Calculations on strontium bismuth chloride (Sr2BiCl2) (I4/mmm) with SevenNet-0 (machine-learned potential) yield a V/N of 33.2 Å3/atom. With rVV10, we obtain for titanium sulfide (TiS2) (P6_3mc) (under biaxial strain of +2.4% in the (0001) plane, other dimensions fixed) (remark: without LO-TO splitting) a highest optical phonon frequency at Γ of 346 cm⁻¹.